Simulation summary

| formula | case | theory | remark | core-level Ga 2p binding-energy shift (relative to its element's mean in the defect-free film) [eV] |
|---|---|---|---|---|
| low-density a-InGaZnO4 (ρ = 4.75 g/cm³) | Ga atom (with a share of the trapped electrons; neighbours O at 1.84, 1.84 and 1.95 Å; nearest metal In at 2.68 Å; 1.63 Å from the defect) at an O vacancy (charge 0; the missing O was bonded to 1 In and 2 Ga; nearest metals In at 1.6 Å, Ga at 1.6 Å, Ga at 2.5 Å, Ga at 3.3 Å and Ga at 3.6 Å) | HSE06 ΔSCF on r2SCAN geometries | not checked against measurements; a learned potential made the glass; includes a lasting rearrangement of the glass | -0.87 |